Calculated properties

NiS [P-3m1], N$_{i}^{0}$, 36-atom cell / r2SCAN meta-GGA / density of states N(E) averaged over approximately E$_{F}$ ± 0.4 eV: 0.699 states/eV per atom